First-principles data

Task: estimate the GGA-PBEsol result for Zr3CuAuIn intermetallic (#123) (superlattice with 1/1 periodicity).
Answer: density of states within about 0.4 eV of the Fermi level 0.893 states/eV per atom